Computed values

We ran DFT (PBEsol) on the band of the O-H stretch of OH bonded to Si (one mode per cell) at the reacting site after the step O-HfBr3* + NH3 → O-HfBr2(NH2)* + HBr (earlier: HfBr4 binds at O-H and loses Br as HBr) on α-cristobalite SiO<sub>2</sub>(101) with a single-silanol density of 4.9 nm⁻² (1.6 nm² supercell) (remark: not checked against measurements; another conformer than in r2SCAN+rVV10; the product may have lower forms; rough, from few k-points) and found that its infrared band strength per cell, summed over the two in-plane axes is 370 km/mol.